DFT results

1. short-circuited capacitor of tetragonal P4mm PbZr0.5Ti0.5O3(001) with Ni-terminated NiAl(001) electrodes, 17 cation planes thick, ending in PbO, ordered alloy, CsCl-type NiAl strained to fit the film, abrupt single-domain model, planes counted from the interface that the polarization points away from: r2SCAN+rVV10 (remark: not checked against measurements) avg. cation Bader charge, cation plane no. 13 1.40 e, avg. cation Bader charge, cation plane no. 14 2.46 e, avg. cation Bader charge, cation plane no. 15 1.40 e, avg. cation Bader charge, cation plane no. 16 2.45 e, avg. cation Bader charge, cation plane no. 17 0.93 e
2. short-circuited thin-film capacitor of (001)-oriented P4mm KNbO3 contacted by the LaO planes of two LaNiO3(001) electrodes, 17 cation planes thick, ending in NbO2, cubic perovskite LaNiO3 strained to fit the film, started as one domain, polarity named as it started, planes counted from the interface that the polarization points away from: r2SCAN+rVV10 (remark: not checked against measurements; the film split into two opposed domains, so its polarization and field are only means) avg. cation Bader charge, cation plane no. 13 2.82 e, avg. cation Bader charge, cation plane no. 14 0.83 e, avg. cation Bader charge, cation plane no. 15 2.84 e, avg. cation Bader charge, cation plane no. 16 0.83 e, avg. cation Bader charge, cation plane no. 17 2.78 e
3. short-circuited capacitor of tetragonal P4mm PbTiO3(001) with Ru-terminated RuAl(001) electrodes, 16 cation planes thick, ending in TiO2 below and PbO above, CsCl-type RuAl strained to fit the film, abrupt single-domain model, polarized toward the top interface, planes counted from the interface that the polarization points away from: r2SCAN+rVV10 (remark: not checked against measurements; the electrode is strained by up to 8.0%) avg. cation Bader charge, cation plane no. 13 2.29 e, avg. cation Bader charge, cation plane no. 14 1.43 e, avg. cation Bader charge, cation plane no. 15 2.28 e, avg. cation Bader charge, cation plane no. 16 1.00 e